Calculated properties

According to r2SCAN+rVV10, the reaction O-H* + AlMe2(OiPr) → O-AlMe2* + iPrOH (first ligand exchange) on hydroxylated α-Al2O3(0001), with 15.3 bridging OH per nm² (1.37 nm² surface cell) has a post-reaction bond distance R(Al-O) of the newly formed bond of 1.77 angstrom.

According to r2SCAN+rVV10, the reaction O-H* + AlEt3 → O-AlEt2* + C2H6 (AlEt3 = triethylaluminium) on methylated a-SiO<sub>2</sub> representing SiOCH, with surface densities of 2.8 nm⁻² for Si-CH<sub>3</sub> and 1.4 nm⁻² for OH (1.45 nm² surface unit cell) (remark: one patch of a glass that a learned potential made; the slab may have a lower form) has a length of the Al-O bond created by the reaction, measured in the product of 1.71 angstrom.

According to r2SCAN+rVV10, the reaction O-H* + AlMe2Cl → O-AlMeCl* + CH4 (first ligand exchange) on hydroxylated monoclinic HfO2(-111), with 2.3 terminal OH and 2.3 bridging OH per nm² (1.31 nm² surface cell) has a post-reaction bond distance R(Al-O) of the newly formed bond of 1.82 angstrom.

At the r2SCAN+rVV10 level, the reaction O-H* + O-AlCl2* → (O)2AlCl* + HCl (later ligand exchange; following O-H* + AlCl3 → O-AlCl2* + HCl; the grafted Al is bonded to one O and one OH of the surface) on amorphous InGaZnO<sub>4</sub> surface with an OH density of 6.9 nm⁻² (surface cell area 1.16 nm²) (remark: may be largely strain; one patch of a glass that a learned potential made; other bonds change too) shows an Al-O internuclear distance across the new bond in the optimized product structure of 1.80 angstrom.

According to r2SCAN+rVV10, the reaction O-H* + AlCl3 → O-AlCl2* + HCl (first ligand exchange) on Si(100)-(2×1), with one OH and one H on each dimer, and every OH on the same side of the row (1.18 nm² cell) has a post-reaction bond distance R(Al-O) of the newly formed bond of 1.72 angstrom.